First-principles data

formula  symmetry  theory  wire grid polarizer contrast ratio at 193 nm [dB]  transmission of the wire grid at 193 nm [%]
Y3InRh4O12  Pm  Meep, on r2SCAN with the gap of HSE06  39.9  27